DFT results

crystal & space group & case & method & strain energy [meV atom⁻¹] & mean in-plane normal stress in the tension-positive convention [GPa] \\
\hline
gallium niobate & C2/m & (010) plane strained biaxially by +4.5%, remaining dimensions unchanged & r2SCAN meta-GGA & 56.33 & 13.90 \\